Compound	Space group	Functional	Remark	Result
GaS	P42/m	r²SCAN+rVV10	-	minimum CB to CB+1 separation ΔE_min around the CBM 0.00 eV; electron effective mass in the lightest direction 1.20 m0; maximum directional electron effective mass 2.34 m0; magnitude of the exchange splitting of the conduction band edge 0.00 eV; vertical energy gap from the conduction band edge to the next band up 0.11 eV; closest approach in energy of the top valence band to the next lower band around the VBM 0.34 eV
Zn₂Be₈Se₇S₃	P1, triclinic	r²SCAN+rVV10	-	minimum CB to CB+1 separation ΔE_min around the CBM 0.10 eV; electron effective mass in the lightest direction 0.31 m0; maximum directional electron effective mass 0.49 m0; vertical energy gap from the conduction band edge to the next band up 0.11 eV; closest approach in energy of the top valence band to the next lower band around the VBM 0.00 eV; effective hole mass mh* along the direction of smallest mass 0.36 m0
Ga₂S₃	P2₁, monoclinic	r²SCAN+rVV10	-	minimum CB to CB+1 separation ΔE_min around the CBM 0.21 eV; electron effective mass in the lightest direction 0.31 m0; maximum directional electron effective mass 0.46 m0; magnitude of the exchange splitting of the conduction band edge 0.00 eV; vertical energy gap from the conduction band edge to the next band up 0.29 eV; closest approach in energy of the top valence band to the next lower band around the VBM 0.04 eV
GeSiSe4	I-4	r²SCAN+rVV10	-	minimum CB to CB+1 separation ΔE_min around the CBM 1.08 eV; electron effective mass in the lightest direction 0.46 m0; maximum directional electron effective mass 0.78 m0; magnitude of the exchange splitting of the conduction band edge 0.00 eV; vertical energy gap from the conduction band edge to the next band up 1.14 eV; closest approach in energy of the top valence band to the next lower band around the VBM 0.27 eV
As₂S₉	R32, rhombohedral	r²SCAN+rVV10	-	minimum CB to CB+1 separation ΔE_min around the CBM 0.86 eV; electron effective mass in the lightest direction 0.46 m0; maximum directional electron effective mass 0.62 m0; magnitude of the exchange splitting of the conduction band edge 0.00 eV; vertical energy gap from the conduction band edge to the next band up 1.00 eV; closest approach in energy of the top valence band to the next lower band around the VBM 0.00 eV
w-BN	P63mc	DFT (r2SCAN)	or more	minimum CB to CB+1 separation ΔE_min around the CBM 5.00 eV; vertical energy gap from the conduction band edge to the next band up 5.00 eV